Formula	Space group	System	Functional	Remark	Work function [eV]	lab value
ZrTiSi4	Amm2	(010) surface, 3.6 Å film	GGA-PBEsol	-	4.4	-
YMoSe3	P3m1	two-dimensional structure, number of layers: 2	PBE+D3(BJ)	doubtful	6.0	-
Li4Mg	C2/m	(100) surface, 20.5 Å film	r2SCAN meta-GGA	-	3.1	-
ReSSe	R3m	two-dimensional structure, number of layers: 5	DFT-LDA	doubtful	4.4	-
Sr4PdPb	Pmn21	(100) surface, 10.7 Å film	GGA-PBE	-	2.6	-
Rb2SbCl6	-	(111) surface slab, film thickness ~12 Å	GGA-PBEsol	-	5.2	-
Bi2Te2Se	-	neutral Bi_Te center in a sheet, 35 atoms per supercell	TPSS	doubtful	5.4	-
ZrSnSe2S2	-	two-dimensional structure	GGA-PBEsol	-	5.9	-
WMoTe4	-	two-dimensional structure	optB88-vdW	-	4.7	-
MgCuClBr3	Cm	two-dimensional structure, number of layers: 2	DFT-LDA	doubtful	6.7	-
β1-NiZn(110) slab	-	slab thickness = 5.8 Å	GGA-PBE	-	4.5	-
niobium monophosphide (NbP)	I41md	(110) face, slab thickness = 3.5 Å	GGA-PBE	-	4.4	-
rocksalt lutetium monobismuthide(001) slab	Fm-3m	slab thickness = 12.5 Å	GGA-PBE	-	4.0	-
nickel monosilicide (NiSi)	-	(001) surface slab, around 11 angstroms thick, outermost nickel swapped out for palladium	r2SCAN meta-GGA	-	4.6	-
LiAuSn2(10-10) slab	P-3m1	slab thickness = 3.7 Å	DFT-LDA	-	4.4	-
CuSnO2	P4mm	two-dimensional structure, number of layers: 2	PBE+D3	-	5.2	-
tetragonal rutile vanadium(IV) oxide(001) slab	-	slab thickness = 7.0 Å	GGA-PBE	-	4.5	VO2 (P21/c): work function = 4.81 eV
BiSbSeTe2	-	neutral V_Bi center (next to 4 Se and 2 Te) in a sheet, 20 atoms per supercell	DFT-LDA	doubtful	5.5	-
MoPt2	Immm	(001) surface, 8.3 Å film	optB88-vdW	-	5.7	-
WMoSi4	Cmmm	(100) surface, 11.4 Å film	r2SCAN meta-GGA	-	4.2	-
plumbous chloride (PbCl2)	-	Te_Cl center in a sheet, with 12.5% tellurium	RPBE	doubtful	6.3	-
SnPb2Ge3	I-4m2	(100) surface, 6.7 Å film	DFT-LDA	-	4.7	-
PtPdGeSi	Pmc21	(010) surface, 12.3 Å film	GGA-PBE	-	4.7	-
TiMo3CN(010) slab	Imm2	slab thickness = 6.4 Å	GGA-PBE	-	3.8	-
PtNiSi2	Pmn21	(100) surface, 3.5 Å film	GGA-PBEsol	-	5.0	-
Hf3TiC4	P4/mmm	(110) surface, 9.1 Å film	GGA-PBEsol	-	4.1	-
hexagonal close-packed elemental lithium(0001) slab	-	slab thickness = 5.1 Å	rSCAN	-	3.4	Li (Im-3m): work function = 2.93 eV (polycrystal, field emission)
InSb3Te6	-	P_Te center (site 5 of 6) in a sheet, with 8.33% phosphorus	GGA-PBEsol	doubtful	5.0	-
CoSn2	I4/mcm	(101) surface, 8.2 Å film	r2SCAN meta-GGA	-	4.4	-
C14 ZrMn2(10-10) slab	P63/mmc	slab thickness = 8.4 Å	GGA-PBEsol	-	3.6	-
RuPdGe2(100) slab	P21	slab thickness = 14.5 Å	r2SCAN meta-GGA	-	4.4	-
Pd2Pt4Ge3(010) slab	Amm2	slab thickness = 17.3 Å	GGA-PBE	-	4.8	-